At the B3LYP-D4/C-PCM level, Ge-O bond cleavage in GeH(SiH<sub>3</sub>)<sub>2</sub>-OH by OH⁻(aq), with GeH(SiH<sub>3</sub>)<sub>2</sub>-OH as a model cluster for SiGe (associative pathway, 3 additional explicit waters, etchant concentration 1 mol/L) (remark: this method missed its lab check) shows a free energy rise between the two structures that determine the ωB97M-V barrier (25 °C) of 41.2 kJ mol⁻¹.

At the PBE0-D4//rev-vdW-DF2 level, solid Zr(C6H6NO)2(OiPr)2 (C6H6NO has SMILES Cc1cccc([O-])n1) (molecular crystal, space group P21/c, 8 formula units per primitive cell, hypothetical packing copied from the Ti analogue) (remark: the same calculation in rev-vdW-DF2 missed its lab check on differences between like compounds) shows a static sublimation energy without vibrational contributions of 119.4 kJ mol⁻¹, a latent heat of sublimation at 298 K, estimated by subtracting 2RT from the static energy of 114.5 kJ mol⁻¹ and a change in D4 dispersion energy on sublimation (static, gas minus crystal) of 126.0 kJ mol⁻¹.

According to harmonic transition-state theory on optB88-vdW//rev-vdW-DF2, the reaction AlBr* → Al* + Br* on Al-terminated D023-ZrAl3(110) (remark: the same calculation in rev-vdW-DF2 missed its lab check on barriers) has a log10(k<sub>f</sub>/s⁻¹) at 200 °C of 10.0, a log10(k<sub>f</sub>/s⁻¹) at 300 °C of 10.4, a log10(k<sub>f</sub>/s⁻¹) at 400 °C of 10.7, a log10 of the site-normalized backward rate constant in s⁻¹ at unit coverages, 300 °C of 7.2 and a log10 of the reactive uptake coefficient per gas-surface collision at T = 300 °C of 0.0.

According to r²SCAN with HSE06 band edges + a hydrogenic model with r²SCAN's band mass, an interstitial K atom in ordered Ga<sub>0.875</sub>Al<sub>0.125</sub>As (F-43m, no. 216) (ordered alloy, under the most favorable growth conditions for the defect, Δμ_K = -0.83 eV relative to the elemental phase) (remark: a lower state may be missing; not checked against measurements) has a ΔE<sub>f</sub>(q = 0) with the Fermi energy at the VBM of 3.98 eV.

According to r2SCAN, vacancy-mediated Co diffusion in HfC (Fm-3m, no. 225) (at a C lattice site with a paired C vacancy, rich limits bounded by the pure elements or by spontaneously forming vacancies, no competing compounds included) (remark: this method missed its lab check; a lower path may be missing; diffusion in real samples may be far faster) has a Hf-rich activation energy for diffusion via equilibrium vacancies of 2.56 eV and a C-rich activation energy for diffusion via equilibrium vacancies of 4.00 eV.

According to HSE06, Al on Si's site next to interstitial Na in α-quartz SiO2 (P3221) (charge +1, spin 1/2, about C1 symmetry, nucleus: Na with 6 O at 2.18 to 2.55 Å, part of the defect, 3.45 Å from the atom with the most spin) (remark: HSE06, which gave the structure, may spread the hole too far; the isotropic part lacks core polarization) has an A(²³Na) principal component of smallest magnitude of -0.29 MHz, a ²³Na A-tensor eigenvalue with the second-largest absolute value of -0.47 MHz and a ²³Na A-tensor eigenvalue with the largest absolute value of 0.72 MHz.

At the rev-vdW-DF2 level, the dissociation of adsorbed Ni(PF<sub>3</sub>)<sub>2</sub> into adsorbed Ni(PF<sub>3</sub>) and PF<sub>3</sub> on Ni/Si-terminated NiSi(010) (lattice parameters b < a < c) (remark: this method missed its lab check) shows an activation energy from the adsorbed reactant of 0.57 eV.

At the r²SCAN+rVV10 level, the etch step (*Ge)2GeH2 + H(g) → (*Ge)GeH3 + *Ge• (H• breaking the Ge-Ge back bond; once the site has reacted with 1 H2) on Ge(111), with one H on each top Ge atom (1.25 nm² cell) (remark: this method missed its lab check on barriers; for an etchant aimed at that atom, though a free one may go elsewhere; includes the relief of any strain from the step before; no saddle was found; semilocal DFT tends to lower or remove radicals' barriers) shows an energy barrier measured from the path's initial state of 0.00 eV.

At the PBEsol on HSE06 geometries level, a complex of a F-for-O substitution and a Zr vacancy in ZrSiO<sub>4</sub> (I4<sub>1</sub>/amd, no. 141) (charge 0, spin 1/2, about C1 symmetry, nucleus: O with 1 Si at 1.69 Å and 1 Zr at 2.41 Å, with the most spin) (remark: this charge is never the stable one) shows an isotropic ¹⁷O HFCC of -17.5 MHz, an electron–nuclear dipolar coupling constant T for ¹⁷O (A∥ = A<sub>iso</sub> + 2T) of -93.4 MHz, a ¹⁷O quadrupole coupling constant of -9.67 MHz and a net unpaired spin inside the atomic Voronoi polyhedron of 0.645 electrons.

According to r²SCAN on HSE06 geometries, a complex of a La-for-Hf substitution and a Ta-for-Hf substitution in o-HfO<sub>2</sub> (Pca2<sub>1</sub>, no. 29) (charge +1, spin 1/2, about C1 symmetry, nucleus: Ta with 7 O at 1.93 to 2.24 Å, part of the defect, 5.1 Å from the atom with the most spin) (remark: a lower, rearranged state exists; the electron may be partly the host's own) has a net unpaired spin inside the atomic Voronoi polyhedron of 0.000 electrons.

According to harmonic transition-state theory on rev-vdW-DF2, the reaction Hf(NH3)CpCl3* → Hf(NH3)CpCl2* + Cl* on Hf/N-terminated HfN(100) (remark: this method missed its lab check on barriers) has a log10 of the site-normalized backward rate constant in s⁻¹ at unit coverages, 300 °C of 12.4.

At the r²SCAN with semicore states level, an In atom (bonded to 5 O at 2.12 to 2.18 Å) in amorphous In-Zn-O with In:Zn = 1:5 (defect-free, melt-quenched sample 3) (remark: such values missed their lab check, which had only other elements; a learned potential made the glass; the sign means little, as η is near 1) shows an indium-115 quadrupolar coupling C_Q of 167 MHz.